{"compound": "β-Si3N4(0001) with 6.0 NH2 and 6.0 NH per nm²", "system": "etch step (*N)2(*NH)SiBr + HF(g) + H2O(g) → (*N)2(*NH)SiF + HBr(g) + H2O(g) (HF replacing Br, with H2O as the proton's relay), 1.50 nm² cell", "method": "r2SCAN+rVV10", "calculated gap of the thin slab with its surface states (before the step) [eV]": 3.93, "calculated gap of the thin slab with its surface states (after the step, with any gaseous product gone) [eV]": 3.91}
{"compound": "gas-phase dissociation TiCpBr3⁻ → TiBr3 + Cp⁻", "method": "ωB97M-V//ωB97X-D3(BJ)", "remark": "not checked against measurements", "dissociation energy at 0 K [eV]": 3.85}
{"compound": "GaN (wurtzite), Ti content 12.5% of cation sites, compensating cation vacancies 4.17% of cation sites", "system": "cell and ions relaxed to zero stress, single Ga40Ti6N48 SQS cell", "method": "DFT-HSE06", "remark": "not checked against measurements", "electromechanical coupling kt² [%]": 2.6}
{"compound": "YF3(010)", "system": "reaction YCl* + F* + SiCl4(g) → YCl2* + SiFCl3(g) at a top Y atom (originally bonded to 8 F), 1.66 nm² cell", "method": "RPBE//r2SCAN+rVV10", "remark": "not checked against measurements", "reaction energy of the ligand's uptake [eV]": -0.13}
{"compound": "NO adlayer on the Ru/Si-terminated RuSi(110) surface (CsCl structure)", "system": "0.97 nm² surface supercell", "method": "rev-vdW-DF2", "work function (12.3 per nm²) [eV]": 5.73, "mean Bader charge per adsorbate (12.3 per nm²) [e]": -0.62}
{"compound": "tetragonal ZnCu2GeTe4", "space_group": "I-42m", "system": "r2SCAN-relaxed structure", "method": "r2SCAN + SOC", "remark": "without dispersion, so weakly bound layers or chains may lie too far apart; its Fermi surface is small, so slight doping could change this greatly; it has a gap, or nearly one, in some functional, so may be no metal", "ballistic conductance per area (across the (001) plane) [×10¹⁵ S/m²]": 0.0193, "ballistic conductance per area (across the (100) plane) [×10¹⁵ S/m²]": 0.0206, "ballistic conductance per area (across the (110) plane) [×10¹⁵ S/m²]": 0.0222, "ballistic conductance per area (across the (101) plane) [×10¹⁵ S/m²]": 0.0219, "ballistic conductance per area (across the (111) plane) [×10¹⁵ S/m²]": 0.0230}
{"compound": "gaseous Sn(OH)3", "system": "name: trihydroxotin", "method": "CCSD(T)//ωB97X-D3(BJ)", "remark": "not checked against measurements", "vertical ionization energy [eV]": 9.00, "adiabatic ionization energy [eV]": 8.02, "vertical electron affinity [eV]": 2.29, "adiabatic electron affinity [eV]": 3.05, "anion vertical detachment energy [eV]": 3.68}
{"compound": "elementary step HCOOH* + O* ⟶ HCOO* + OH* on O-precovered Mo(110) at 10.7 O per nm²", "system": "1.12 nm² surface supercell", "method": "rev-vdW-DF2", "remark": "the layer has a lower arrangement that the search missed", "O-H distance in the transition state (breaking bond) [Å]": 1.30, "H-O distance in the transition state (forming bond) [Å]": 1.16, "magnitude of the transition state's imaginary frequency (rigid slab) [cm-1]": 507, "net Bader charge on the adsorbate in the transition state [e]": -1.15, "zero-point correction to the forward barrier [eV]": -0.11}